Q: What does G0W0@ωB97X-D3(BJ)//ωB97X-D3(BJ) give for gaseous Zn(SMe)2 (name: bis(methanethiolato)zinc)?
A: The binding energy of occupied level 1 (counted from the highest, with levels of like energy grouped) is 9.1 eV.

Q: What does G0W0@ωB97X-D3(BJ)//ωB97X-D3(BJ) give for gaseous BCl3(NHMe2) (name: trichloro(dimethylamine)boron)?
A: The binding energy of occupied level 1 (counted from the highest, with levels of like energy grouped) is 10.5 eV, the binding energy of occupied level 2 (counted from the highest, with levels of like energy grouped) is 10.9 eV, the binding energy of occupied level 3 (counted from the highest, with levels of like energy grouped) is 11.5 eV, the binding energy of occupied level 4 (counted from the highest, with levels of like energy grouped) is 11.6 eV, the binding energy of occupied level 5 (counted from the highest, with levels of like energy grouped) is 13.7 eV and the binding energy of occupied level 6 (counted from the highest, with levels of like energy grouped) is 14.0 eV.

Q: What does G0W0@ωB97X-D3(BJ)//ωB97X-D3(BJ) give for gaseous Ge(OMe) (name: methoxogermanium) (remark: not checked against measurements)?
A: The binding energy of occupied level 1 (counted from the highest, with levels of like energy grouped) is 7.0 eV, the binding energy of occupied level 2 (counted from the highest, with levels of like energy grouped) is 10.7 eV, the binding energy of occupied level 3 (counted from the highest, with levels of like energy grouped) is 11.1 eV, the binding energy of occupied level 4 (counted from the highest, with levels of like energy grouped) is 12.8 eV, the binding energy of occupied level 5 (counted from the highest, with levels of like energy grouped) is 13.4 eV and the binding energy of occupied level 6 (counted from the highest, with levels of like energy grouped) is 15.4 eV.

Task: estimate the G0W0@ωB97X-D3(BJ)//ωB97X-D3(BJ) result for gaseous YCl3(PMe3) (name: trichloro(trimethylphosphine)yttrium) (remark: not checked against measurements).
Answer: binding energy of occupied level 1 (counted from the highest, with levels of like energy grouped) 10.4 eV, binding energy of occupied level 2 (counted from the highest, with levels of like energy grouped) 10.9 eV, binding energy of occupied level 3 (counted from the highest, with levels of like energy grouped) 11.2 eV, binding energy of occupied level 4 (counted from the highest, with levels of like energy grouped) 11.7 eV, binding energy of occupied level 5 (counted from the highest, with levels of like energy grouped) 12.2 eV and binding energy of occupied level 6 (counted from the highest, with levels of like energy grouped) 13.0 eV

Q: What does G0W0@ωB97X-D3(BJ)//ωB97X-D3(BJ) give for gaseous SiH2Cl2 (name: dichlorosilane (DCS))?
A: The binding energy of occupied level 1 (counted from the highest, with levels of like energy grouped) is 11.9 eV, the binding energy of occupied level 2 (counted from the highest, with levels of like energy grouped) is 12.2 eV, the binding energy of occupied level 3 (counted from the highest, with levels of like energy grouped) is 12.6 eV, the binding energy of occupied level 4 (counted from the highest, with levels of like energy grouped) is 14.5 eV, the binding energy of occupied level 5 (counted from the highest, with levels of like energy grouped) is 14.5 eV and the binding energy of occupied level 6 (counted from the highest, with levels of like energy grouped) is 14.6 eV.

Task: estimate the G0W0@ωB97X-D3(BJ)//ωB97X-D3(BJ) result for gaseous SnCl(NH2)3 (name: triamidochlorotin).
Answer: binding energy of occupied level 1 (counted from the highest, with levels of like energy grouped) 10.3 eV

Task: estimate the G0W0@ωB97X-D3(BJ)//ωB97X-D3(BJ) result for gaseous ScCl2(NiPr2) (name: dichloro(diisopropylamido)scandium) (remark: not checked against measurements).
Answer: binding energy of occupied level 1 (counted from the highest, with levels of like energy grouped) 8.6 eV, binding energy of occupied level 2 (counted from the highest, with levels of like energy grouped) 10.7 eV, binding energy of occupied level 3 (counted from the highest, with levels of like energy grouped) 11.1 eV, binding energy of occupied level 4 (counted from the highest, with levels of like energy grouped) 11.3 eV, binding energy of occupied level 5 (counted from the highest, with levels of like energy grouped) 11.7 eV and binding energy of occupied level 6 (counted from the highest, with levels of like energy grouped) 12.2 eV

Task: estimate the G0W0@ωB97X-D3(BJ)//ωB97X-D3(BJ) result for gaseous Co(SiCl3)(CO) (name: carbonyl(trichlorosilyl)cobalt) (remark: not checked against measurements).
Answer: binding energy of occupied level 1 (counted from the highest, with levels of like energy grouped) 9.2 eV, binding energy of occupied level 2 (counted from the highest, with levels of like energy grouped) 9.4 eV, binding energy of occupied level 3 (counted from the highest, with levels of like energy grouped) 9.5 eV, binding energy of occupied level 4 (counted from the highest, with levels of like energy grouped) 10.9 eV, binding energy of occupied level 5 (counted from the highest, with levels of like energy grouped) 11.2 eV and binding energy of occupied level 6 (counted from the highest, with levels of like energy grouped) 11.2 eV

Task: estimate the G0W0@ωB97X-D3(BJ)//ωB97X-D3(BJ) result for gaseous AsEt2 (name: diethylarsenic) (remark: not checked against measurements).
Answer: binding energy of occupied level 1 (counted from the highest, with levels of like energy grouped) 7.9 eV, binding energy of occupied level 2 (counted from the highest, with levels of like energy grouped) 9.2 eV, binding energy of occupied level 3 (counted from the highest, with levels of like energy grouped) 9.6 eV, binding energy of occupied level 4 (counted from the highest, with levels of like energy grouped) 10.5 eV, binding energy of occupied level 5 (counted from the highest, with levels of like energy grouped) 12.5 eV and binding energy of occupied level 6 (counted from the highest, with levels of like energy grouped) 12.9 eV

Q: What does G0W0@ωB97X-D3(BJ)//ωB97X-D3(BJ) give for gaseous Ir(allyl)(CO)2 (name: (allyl)dicarbonyliridium) (remark: not checked against measurements)?
A: The binding energy of occupied level 1 (counted from the highest, with levels of like energy grouped) is 8.0 eV, the binding energy of occupied level 2 (counted from the highest, with levels of like energy grouped) is 8.9 eV, the binding energy of occupied level 3 (counted from the highest, with levels of like energy grouped) is 9.7 eV, the binding energy of occupied level 4 (counted from the highest, with levels of like energy grouped) is 9.7 eV, the binding energy of occupied level 5 (counted from the highest, with levels of like energy grouped) is 12.0 eV and the binding energy of occupied level 6 (counted from the highest, with levels of like energy grouped) is 13.8 eV.

Task: estimate the G0W0@ωB97X-D3(BJ)//ωB97X-D3(BJ) result for gaseous GaFI (name: fluoroiodogallium) (remark: not checked against measurements).
Answer: binding energy of occupied level 1 (counted from the highest, with levels of like energy grouped) 9.1 eV, binding energy of occupied level 2 (counted from the highest, with levels of like energy grouped) 10.4 eV, binding energy of occupied level 3 (counted from the highest, with levels of like energy grouped) 10.5 eV, binding energy of occupied level 4 (counted from the highest, with levels of like energy grouped) 12.2 eV, binding energy of occupied level 5 (counted from the highest, with levels of like energy grouped) 13.0 eV and binding energy of occupied level 6 (counted from the highest, with levels of like energy grouped) 14.2 eV

Q: What does G0W0@ωB97X-D3(BJ)//ωB97X-D3(BJ) give for gaseous FeOF2 (name: difluorooxoiron) (remark: not checked against measurements)?
A: The binding energy of occupied level 1 (counted from the highest, with levels of like energy grouped) is 12.1 eV, the binding energy of occupied level 2 (counted from the highest, with levels of like energy grouped) is 12.9 eV, the binding energy of occupied level 3 (counted from the highest, with levels of like energy grouped) is 13.0 eV, the binding energy of occupied level 4 (counted from the highest, with levels of like energy grouped) is 13.7 eV, the binding energy of occupied level 5 (counted from the highest, with levels of like energy grouped) is 14.1 eV and the binding energy of occupied level 6 (counted from the highest, with levels of like energy grouped) is 14.3 eV.

Q: What does G0W0@ωB97X-D3(BJ)//ωB97X-D3(BJ) give for gaseous HfH4 (name: hafnium tetrahydride) (remark: not checked against measurements)?
A: The binding energy of occupied level 1 (counted from the highest, with levels of like energy grouped) is 11.2 eV and the binding energy of occupied level 2 (counted from the highest, with levels of like energy grouped) is 12.7 eV.

Q: What does G0W0@ωB97X-D3(BJ)//ωB97X-D3(BJ) give for gaseous AlCl2(NH2) (name: amidodichloroaluminium)?
A: The binding energy of occupied level 1 (counted from the highest, with levels of like energy grouped) is 10.7 eV.

Task: estimate the G0W0@ωB97X-D3(BJ)//ωB97X-D3(BJ) result for gaseous VCl3I (name: trichloroiodovanadium) (remark: not checked against measurements).
Answer: binding energy of occupied level 1 (counted from the highest, with levels of like energy grouped) 9.6 eV, binding energy of occupied level 2 (counted from the highest, with levels of like energy grouped) 10.3 eV, binding energy of occupied level 3 (counted from the highest, with levels of like energy grouped) 10.6 eV, binding energy of occupied level 4 (counted from the highest, with levels of like energy grouped) 11.8 eV, binding energy of occupied level 5 (counted from the highest, with levels of like energy grouped) 11.8 eV and binding energy of occupied level 6 (counted from the highest, with levels of like energy grouped) 12.5 eV

Task: estimate the G0W0@ωB97X-D3(BJ)//ωB97X-D3(BJ) result for gaseous SO(OH) (name: hydroxooxosulfur) (remark: not checked against measurements).
Answer: binding energy of occupied level 1 (counted from the highest, with levels of like energy grouped) 9.2 eV, binding energy of occupied level 2 (counted from the highest, with levels of like energy grouped) 12.0 eV, binding energy of occupied level 3 (counted from the highest, with levels of like energy grouped) 12.5 eV, binding energy of occupied level 4 (counted from the highest, with levels of like energy grouped) 13.7 eV, binding energy of occupied level 5 (counted from the highest, with levels of like energy grouped) 14.1 eV and binding energy of occupied level 6 (counted from the highest, with levels of like energy grouped) 14.7 eV

Q: What does G0W0@ωB97X-D3(BJ)//ωB97X-D3(BJ) give for gaseous HfCl(OEt) (name: chloro(ethoxo)hafnium) (remark: not checked against measurements; the spin-orbit correction may lower a closed shell slightly too much)?
A: The binding energy of occupied level 1 (counted from the highest, with levels of like energy grouped) is 7.1 eV, the binding energy of occupied level 2 (counted from the highest, with levels of like energy grouped) is 11.4 eV, the binding energy of occupied level 3 (counted from the highest, with levels of like energy grouped) is 11.8 eV, the binding energy of occupied level 4 (counted from the highest, with levels of like energy grouped) is 12.4 eV, the binding energy of occupied level 5 (counted from the highest, with levels of like energy grouped) is 13.8 eV and the binding energy of occupied level 6 (counted from the highest, with levels of like energy grouped) is 14.1 eV.